Calculated properties

PtZn5 (P2/m, #10) by DFT-PBEsol => volume 13.8 Å³/atom
NbWMo2 (F-43m, #216) by DFT-HSE06 => volume 16.0 Å³/atom
GaAlB2N4 (Pm) by DFT-HSE06 => volume 8.2 Å³/atom
TaW3Mo4 (Pmmm), -0.75% biaxial strain in the (100) plane by DFT-r2SCAN => volume 15.8 Å³/atom
Zr4Ta4Ag3Au (I4mm, #107) by EAM (force field) (remark: doubtful: it relaxed to a cell whose proportions differ from the given one's by over 8%) => volume 19.6 Å³/atom
YAu2In2 (I4/mmm, #139) by DFT-r2SCAN => volume 22.7 Å³/atom
FrYS2 (P63/mmc) by SCAN+rVV10 => volume 29.3 Å³/atom
MgAgZn2 (P4/mmm, #123) by DFT-PBEsol => volume 15.9 Å³/atom